crystal	space group	theory	volume per atom [Å³ per atom]
ordered Ta₀.₇₅Nb₀.₂₅W	Cmmm	DFT-r2SCAN	17